1. (0 1 0) MgCdIn2I6 surface (P21/m): r²SCAN+rVV10 surface energy per unit area 0.26 J m-2
2. KNaGa2O4 (I-4): HSE06 calculated smallest direct band-gap energy Eg,dir 4.59 eV, calculated band gap with SOC 4.59 eV, calculated density 3.88 g/cm³, energy above the convex hull of competing phases 33 meV atom⁻¹
3. Na2HgSiO4 (Pc): HSEsol average volume per atom 13.7 A^3/atom
4. (1 0 1) Cd15SnGe8Si8P32 surface (P-4): r2SCAN (remark: may be polar) surface energy per unit area 0.70 J m-2
5. CuMg3AlTe5 (P21): HSE06 calculated smallest direct band-gap energy Eg,dir 2.73 eV
6. UV2O8 (Pnma), (011) surface: r2SCAN E_ads(H) on an anion -0.56 eV
7. SnGe2Si (I-42d): r2SCAN calculated density 4.92 g/cm³, energy above the convex hull of competing phases 38 meV atom⁻¹, cohesive energy 3.87 eV per atom
8. calcite-type chromium orthoborate: r2SCAN ΔEf -2.52 eV per atom
9. La4Co3Si3 (Amm2): r2SCAN (remark: the magnetic order is undecided) net magnetization 0.01 μB/atom
10. gallium monotelluride (R3m): r2SCAN calculated density 5.14 g/cm³, energy above the convex hull of competing phases -91 meV atom⁻¹, cohesive energy 3.00 eV per atom [measured: GaTe (monoclinic, C2/m): density = 5.44 g/cm³]
11. Ba6Mo5O20(AsO4) (P-1): r2SCAN average volume per atom 16.7 A^3/atom
12. PbAs2O6 (P63/mcm): HSE06 minimum direct CB1–CB2 splitting near the CBM (HSE06, up to 5 eV) 1.18 eV
13. Nd2CoO4 (I4/mmm): HSE06 (remark: 4f moments left out) net magnetization 0.00 μB/atom
14. CsTa3S6 (P63/mcm): r2SCAN net magnetization 0.00 μB/atom
15. brownmillerite-type Ca2Co2O5 (Pnma): r²SCAN+U ΔEf -2.12 eV per atom
16. (10-12) Ag3Al2C surface (P63/mmc): r2SCAN work function Φ 4.08 eV